r²SCAN predicts that a single interstitial Sn atom in a-Zr41Si11N48 (starting positions at the largest voids, after relaxation, mean over sites) (remark: this method missed its lab check; a learned potential made the glass; other atoms move most in some hops; single hops understate the barrier to diffusion) has a barrier of the easiest single hop of 1.23 eV and a solution energy at the easiest hop's saddle (against bulk Sn) of 2.46 eV.

PBEsol on r2SCAN geometries gives a single interstitial Ag atom in a-Ta39Al14N47 (starting positions at the largest voids, after relaxation, mean over sites) (remark: the same calculation in r2SCAN missed its lab check; a learned potential made the glass; other atoms move most in some hops; single hops understate the barrier to diffusion) a barrier of the easiest single hop of 1.28 eV and a solution energy at the easiest hop's saddle (against bulk Ag) of 3.42 eV.

r²SCAN predicts that a single interstitial Ga atom in a-Ti42Si8N50 (starting positions at the largest voids, after relaxation, mean over sites) (remark: this method missed its lab check; a learned potential made the glass; the glass settled further at some sites; other atoms move most in some hops; single hops understate the barrier to diffusion) has a barrier of the easiest single hop of 2.02 eV and a solution energy at the easiest hop's saddle (against bulk Ga) of 2.50 eV.

PBEsol on r2SCAN geometries predicts that a single interstitial Y atom in a-Ta4N (starting positions at the largest voids, after relaxation, mean over sites) (remark: the same calculation in r2SCAN missed its lab check; a learned potential made the glass; single hops understate the barrier to diffusion) has a barrier of the easiest single hop of 2.68 eV and a solution energy at the easiest hop's saddle (against bulk Y) of 3.81 eV.